half-Heusler FeSbTa in F4̄3m
functional: PBEsol
wavenumber of the lowest-lying optical phonon at the Brillouin zone centre (negative if imaginary): 184.2 1/cm
ε∞ (isotropic average): 20.99
static refractive index n(0) averaged over directions: 4.581
birefringence (ne − no): 0.000

AlB₃N₂P₂ in P3m1
functional: PBEsol
wavenumber of the lowest-lying optical phonon at the Brillouin zone centre (negative if imaginary): 162.6 1/cm

MgGeN2 in R3m
functional: PET-OMat-S (machine-learned potential)
wavenumber of the lowest-lying optical phonon at the Brillouin zone centre (negative if imaginary): 145.6 1/cm

GeZrSi2O8 in I-4m2
functional: SevenNet-0 (machine-learned potential)
wavenumber of the lowest-lying optical phonon at the Brillouin zone centre (negative if imaginary): -113.1 1/cm

Ag₂Cu₈TaY in R3m
functional: SevenNet-l3i5 (machine-learned potential)
wavenumber of the lowest-lying optical phonon at the Brillouin zone centre (negative if imaginary): 52.11 1/cm

CdCl2-type Cl₂Ni in R3̄m, -1% (0001) biaxial strain
functional: PET-OMat-S+D3(BJ) (machine-learned potential)
wavenumber of the lowest-lying optical phonon at the Brillouin zone centre (negative if imaginary): 171.3 1/cm

AgCd₂InSe₄ in Cm
functional: MACE-MPA-0 (machine-learned potential)
wavenumber of the lowest-lying optical phonon at the Brillouin zone centre (negative if imaginary): 26.36 1/cm

InLi7O4 in C2/m
functional: MACE-MPA-0 (machine-learned potential)
wavenumber of the lowest-lying optical phonon at the Brillouin zone centre (negative if imaginary): -204.4 1/cm

KLaZr2O6 in Pmm2
functional: SevenNet-l3i5 (machine-learned potential)
wavenumber of the lowest-lying optical phonon at the Brillouin zone centre (negative if imaginary): 44.03 1/cm

SiC in P63/mmc, at 4 GPa
functional: rev-vdW-DF2
wavenumber of the lowest-lying optical phonon at the Brillouin zone centre (negative if imaginary): 36.50 1/cm

BiSbSe₂Te, 2D sheet, ε_biax = -2% in plane
functional: r2SCAN
wavenumber of the lowest-lying optical phonon at the Brillouin zone centre (negative if imaginary): 45.36 1/cm

α-quartz O₂Si in P3₂21, +3% (0001) biaxial strain, out-of-plane dimension fixed
functional: PBEsol+D3(BJ)-ATM
wavenumber of the lowest-lying optical phonon at the Brillouin zone centre (negative if imaginary): 111.8 1/cm
ε∞ (isotropic average): 2.464
static refractive index n(0) averaged over directions: 1.570
birefringence (ne − no): 0.002
experimental value: unstrained O2Si (quartz, P3121): refractive index = 1.544 (at 589 nm, birefringent), size of the birefringence = 0.009 (amethyst quartz); unstrained O2Si (α-quartz, P3121): electronic permittivity = 2.4

InTe in P6̄m2
functional: SevenNet-0+D3(BJ) (machine-learned potential)
wavenumber of the lowest-lying optical phonon at the Brillouin zone centre (negative if imaginary): 10.38 1/cm

BaPPd₂Sb in P4mm
functional: MACE-MPA-0 (machine-learned potential)
wavenumber of the lowest-lying optical phonon at the Brillouin zone centre (negative if imaginary): 70.96 1/cm

BiBrTe in P6₃mc
functional: rVV10
wavenumber of the lowest-lying optical phonon at the Brillouin zone centre (negative if imaginary): 20.16 1/cm

zinc-blende ZnSe in F-43m, -3% biaxial strain in the (001) plane
functional: Stillinger-Weber (force field)
wavenumber of the lowest-lying optical phonon at the Brillouin zone centre (negative if imaginary): 339.3 1/cm